DFT results

We ran HSE06 on r2SCAN geometries on a Zn atom (bonded to 5 O; to 4 O without the defect; 3.52 Å from the defect) at an O vacancy (charge +2; the missing O was bonded to 1 In, 1 Ga and 1 Zn; nearest metals Zn at 1.7 Å, In at 2.1 Å, Ga at 2.9 Å, Zn at 3.2 Å and Zn at 3.5 Å) in amorphous InGaZnO4 (cooled at 270 K/ps) (remark: such values missed their lab check; a learned potential made the glass; includes a lasting rearrangement of the glass) and found that its nuclear quadrupole coupling constant C_Q of ⁶⁷Zn is 21.5 MHz.
When one Kr atom in hydrogenated amorphous silicon nitride (a-SiN:H, 20 at.% H, Si$_{44}$N$_{62}$H$_{26}$ supercell) (energetically preferred site in one glass model, centered 2.19 Å from the nearest atom of the unperturbed network, closest approach Kr–H at 2.49 Å) is calculated with rev-vdW-DF2 on r2SCAN+rVV10 geometries (remark: not checked against measurements; the glass is a bond-switching model), the solution energy (relative to the free gas, negative if bound) is 0.53 eV.
We ran r2SCAN+rVV10 on a vacuum-separated ZrO$_2$ (111) slab containing 5 cation planes and constructed from the non-centrosymmetric orthorhombic structure (space group Pca2_1) (polar axis [001], HF-covered surfaces (1 HF/46 Å² each)) (remark: not checked against measurements; it may have no barrier to the lower form; sensitive to the arrangement of H; only metastable) and found that its vacuum level on the side the polarization points toward minus that on the opposite side is -1.49 eV and its change in ionization potential relative to the bare film (from the bulk VBM, averaged over both surfaces) is 0.38 eV.
We ran ωB97M(2)//PBE0-D3(BJ) on the gas-phase reaction Fe(allyl)2 → Fe(allyl) + allyl (remark: not checked against measurements; far from the other functionals; a ground state's spin is unsure) and found that its bond dissociation energy at 298 K (as an enthalpy) is 384.4 kJ/mol.
When adsorbed BH on the (110) surface of molybdenum (supercell area of 1.12 nm²) is calculated with rev-vdW-DF2, the work function at a coverage of 0.9 per nm² is 4.89 eV, the mean atoms-in-molecules (Bader) net charge per adsorbate at 0.9 per square nanometre is -0.70 e, the work function at a coverage of 5.3 per nm² is 5.28 eV, the mean atoms-in-molecules (Bader) net charge per adsorbate at 5.3 per square nanometre is -0.33 e, the work function at a coverage of 8.0 per nm² is 5.41 eV and the mean atoms-in-molecules (Bader) net charge per adsorbate at 8.0 per square nanometre is -0.39 e.
When the reaction [C5H9O2]* + HfCl4 → Cl* + [C5H9O2]HfCl3 at a full inhibitor layer of pivalic acid (bound by tBuCOOH + OH* → C5H9O2* + H2O; 2.8 per nm²), less one molecule per cell, on a-SiO$_2$ with a surface OH coverage of 4.1 per nm² (surface cell area 1.45 nm²) is calculated with r2SCAN+rVV10 (remark: one patch of a glass that a learned potential made; the slab has a lower form), the length of the reacting Hf–O bond in the transition-state structure is 2.41 angstrom, the length of the reacting Cl–Si bond in the transition-state structure is 2.57 angstrom, the length of the reacting Hf–Cl bond in the transition-state structure is 2.47 angstrom and the length of the reacting O–Si bond in the transition-state structure is 1.94 angstrom.
When an O atom (bonded to 1 In and 3 Zn; 3.52 Å from the defect) at an O vacancy (charge +2; the missing O was bonded to 1 In and 2 Zn; nearest metals In at 2.3 Å, Zn at 2.6 Å, Zn at 2.9 Å, Zn at 2.9 Å and Zn at 3.1 Å) in amorphous In-Ga-Zn oxide (In:Ga:Zn = 1:3:6) is calculated with r²SCAN (remark: such values missed their lab check; a learned potential made the glass; the sign means little, as η is near 1), the ¹⁷O quadrupole coupling C_Q (eQV_zz/h) is -1.75 MHz and the quadrupolar asymmetry is 0.94.
When Lu1 Ni1 Si2 (Cmcm) (r2SCAN-relaxed structure, a < c < b) is calculated with LAK, the ρλ along the a axis at constant λ is 13.0 ×10⁻¹⁶ Ω m², the ρλ along the b axis at constant λ is 19.7 ×10⁻¹⁶ Ω m², the ρ₀λ product along c (constant mean free path approximation) is 12.0 ×10⁻¹⁶ Ω m² and the resistivity scaling figure of merit ρλ (constant-λ approximation, from orientation-averaged σ) is 14.2 ×10⁻¹⁶ Ω m².